DFT results

HISS run on Al19Ga3In2Sb24 (P3, no. 143), far pair (remark: doubtful: it includes the strain energy of another functional's geometry) finished: defect–defect interaction energy (negative if attractive) = -0.004 eV
PBEsol run on GaIn2P2Sb (010) surface (Imm2, no. 44), 6.3 Å film finished: conduction band minimum below the vacuum level = 4.45 eV
PBEsol run on ordered Ga0.8Al0.2P0.2Sb0.8 (Imm2, no. 44) (remark: doubtful: the gap is so narrow that the bands may be crossed or inverted) finished: calculated minimum direct energy gap = 0.109 eV
r2SCAN run on O6Pb3Sn (11-20) surface (R-3, no. 148), 11.9 Å film finished: surface energy per unit area = 0.82 J m-2
r2SCAN run on NiPd2Te6 (10-10) surface (P-31m, no. 162), 6.0 Å film finished: surface energy per unit area = 0.59 J m-2
r2SCAN run on AlIrSc2 (P4/mmm, no. 123) finished: a-axis lattice constant = 3.321 Å, cell parameter along the c axis = 6.503 Å, mass per unit volume = 7.156 g/cm³, avg. NN distance r_NN = 2.829 Å, smallest interatomic separation = 2.800 Å
PBEsol run on Hf4Bi5Sb3 (Fmm2) finished: ΔE_f = -0.21 eV atom⁻¹
PBEsol run on In2SrY3 (Pmc21, no. 26) finished: lowest zone-centre optic mode frequency (negative when imaginary) = 21.81 cm⁻¹
LDA run on AgAu2Sn4 (10-11) surface (R-3m, no. 166), 3.9 Å film finished: electronic density of states near the Fermi level (within about 0.2 eV) = 0.524 states/eV per atom
N12 run on Ta6Zn7 (10-11) surface (R-3m, no. 166), 12.8 Å film finished: electronic density of states near the Fermi level (within about 0.2 eV) = 0.755 states/eV per atom
r²SCAN+SOC run on Hf2Te3 (P21/m) (remark: doubtful: it includes the strain energy of another functional's geometry) finished: ΔE_f = -0.90 eV atom⁻¹
PBEsol run on ordered Hf0.5Ti0.5Se2 (110) surface (Imma, no. 74), 7.7 Å film finished: vacuum work function = 5.35 eV
r2SCAN run on Sn2Ta (010) surface (Fddd, no. 70), 4.9 Å film finished: surface energy per unit area = 1.17 J m-2
HSE06+D3(BJ) run on PbZnS2 (P3m1) finished: calculated largest spacing between adjacent energy levels near the Fermi level = 0.846 eV, calculated energy of the lowest unoccupied state relative to the highest occupied state = 0.846 eV
r²SCAN+SOC run on Al2Cu3Pd4 (10-11) surface (P-3m1, no. 164), 9.9 Å film (remark: doubtful) finished: electronic density of states near the Fermi level (within about 0.2 eV) = 0.398 states/eV per atom
r2SCAN run on Ag3Co3CuIr (P-4m2, no. 115), neutral antisite Cu on the Ir sublattice (Cu_Ir), 32-atom cell, from the pure elements (remark: doubtful: it includes the strain energy of another functional's geometry) finished: energy of formation = -0.86 eV
r2SCAN run on Mo3Ni2O8 (P63mc, no. 186), neutral O vacancy (V_O) (next to 3 Mo), 26-atom cell, from the pure elements finished: energy of formation = 4.77 eV
r²SCAN+D3(BJ) run on ordered Zr0.5Ti0.5Se2 (P2/m, no. 10) finished: electronic density of states near the Fermi level (within about 0.4 eV) = 0.183 states/eV per atom
PBEsol+DMFT run on MgTi2Pt2 (P4/mbm), (100) surface, 3.8 Å film finished: maximum long-time d-shell magnetic moment in the paramagnetic phase = 0.450 Bohr magnetons, maximum equal-time d-shell moment = 1.639 Bohr magnetons, quasiparticle mass renormalization = 1.298
LDA run on GeZr2, thin (101)-oriented layer, about 10 Å thick, with Fe for the outermost Ge finished: calculated VBM–CBM gap = 0.00 eV
r2SCAN run on HfPt2S3Se3, N-for-S substitution (N_S) (site 2 of 3) in a sheet, 1 in 9 finished: a-axis lattice constant = 3.627 Å, cell length b = 18.19 Å, vertical distance between the top and bottom atoms = 3.294 Å, doped-site bond distance d_avg, averaged over the 3 nearest neighbours = 2.103 Å, per-atom area change ΔA/A_0 = -1.360 %
PET-OMat-S (machine-learned potential) run on CoGe2Hf3 (100) surface (Pnma, no. 62), 5.3 Å film finished: surface energy per unit area = 1.66 J m-2
optB88-vdW run on rock-salt PbTe (Fm-3m, no. 225), Sn-for-Te substitution (Sn_Te), 1 in 16 finished: total magnetic moment per cell = 0.005 Bohr magnetons, largest single-site spin moment (m_max) = 0.001 Bohr magnetons
HSE06 run on Sn2Ge2Si3 (P1) finished: calculated largest spacing between adjacent energy levels near the Fermi level = 0.619 eV, calculated energy of the lowest unoccupied state relative to the highest occupied state = 0.619 eV